DFT results

formula & symmetry & system & method & result \\
\hline
MAX-phase Ti$_{2}$GaN & - & Ga 2p, reference: gallium, in space group 64 & r²SCAN & BE relative to E$_{F}$ 1116.05 eV; core-electron binding energy shift (ΔCEBE) -0.35 eV; initial-state contribution to the binding energy shift -0.40 eV; core-hole screening contribution to the binding energy shift 0.06 eV \\
Y$_{2}$AuSn & Amm2, No. 38 & Au 4f7/2 & HSE06 & BE relative to E$_{F}$ 83.72 eV \\
Hf$_{3}$Te$_{2}$ & I4/mmm, No. 139 & Te 3d, reference: NiTe2, in space group 164 & r²SCAN & BE relative to E$_{F}$ 572.87 eV; core-electron binding energy shift (ΔCEBE) 0.25 eV; initial-state contribution to the binding energy shift -0.41 eV; core-hole screening contribution to the binding energy shift 0.66 eV \\
m-tantalum trisulfide & - & S 2p, reference: 2H-TaS2, in space group 194 & r²SCAN & BE relative to E$_{F}$ 162.18 eV; core-electron binding energy shift (ΔCEBE) 1.37 eV; initial-state contribution to the binding energy shift 1.33 eV; core-hole screening contribution to the binding energy shift 0.04 eV \\
TaRu & P4/mmm & Ru 3d core level, reference: ruthenium, in space group 194 & r²SCAN & BE relative to E$_{F}$ 280.01 eV; core-electron binding energy shift (ΔCEBE) 0.01 eV; initial-state contribution to the binding energy shift -0.02 eV; core-hole screening contribution to the binding energy shift 0.03 eV \\
CuV2S4 & Fd-3m & V 2p3/2 core level & HSE06 & BE relative to E$_{F}$ 510.44 eV \\
ScAgAl & P$\bar{6}$m2, No. 187 & Sc 2p, reference: scandium, in space group 194 & r²SCAN & BE relative to E$_{F}$ 398.73 eV; core-electron binding energy shift (ΔCEBE) 0.43 eV; initial-state contribution to the binding energy shift 0.38 eV; core-hole screening contribution to the binding energy shift 0.06 eV \\
Cr3Si-type Mo$_{3}$Al & - & Al 2p3/2 & HSE06 & BE relative to E$_{F}$ 71.84 eV \\
Sc2MgGa2 & P4/mbm & Ga 2p3/2 core level & HSE06 & BE relative to E$_{F}$ 1112.77 eV \\
BaPtZn$_{3}$ & Imma, No. 74 & Pt 4f, reference: platinum, in space group 225 & r²SCAN & BE relative to E$_{F}$ 71.91 eV; core-electron binding energy shift (ΔCEBE) 0.84 eV; initial-state contribution to the binding energy shift 0.23 eV; core-hole screening contribution to the binding energy shift 0.61 eV \\
Ti$_{9}$Se$_{2}$ & Pbam, No. 55 & Ti 2p, reference: titanium, in space group 194 & r²SCAN & BE relative to E$_{F}$ 453.45 eV; core-electron binding energy shift (ΔCEBE) -0.35 eV; initial-state contribution to the binding energy shift -0.22 eV; core-hole screening contribution to the binding energy shift -0.13 eV \\
La$_{2}$RuZn & P2$_{1}$/m, No. 11 & Ru 3d, reference: ruthenium, in space group 194 & r²SCAN & BE relative to E$_{F}$ 278.81 eV; core-electron binding energy shift (ΔCEBE) -1.19 eV; initial-state contribution to the binding energy shift -1.39 eV; core-hole screening contribution to the binding energy shift 0.20 eV \\
TaPt$_{3}$ & Pmmn, No. 59 & Pt 4f, reference: platinum, in space group 225 & r²SCAN & BE relative to E$_{F}$ 71.77 eV; core-electron binding energy shift (ΔCEBE) 0.70 eV; initial-state contribution to the binding energy shift 0.26 eV; core-hole screening contribution to the binding energy shift 0.44 eV \\
YRh$_{2}$Ge$_{2}$ & I4/mmm, No. 139 & Ge 3d, reference: germanium, in space group 227 & r²SCAN & BE relative to E$_{F}$ 28.80 eV; core-electron binding energy shift (ΔCEBE) -0.56 eV; initial-state contribution to the binding energy shift -0.24 eV; core-hole screening contribution to the binding energy shift -0.32 eV \\
Nb$_{2}$B$_{3}$ & Cmcm, No. 63 & Nb 3d, reference: niobium, in space group 229 & r²SCAN & BE relative to E$_{F}$ 203.54 eV; core-electron binding energy shift (ΔCEBE) 1.24 eV; initial-state contribution to the binding energy shift 1.14 eV; core-hole screening contribution to the binding energy shift 0.10 eV \\
TaMoN & P4/nmm, No. 129 & N 1s & HSE06 & BE relative to E$_{F}$ 397.63 eV \\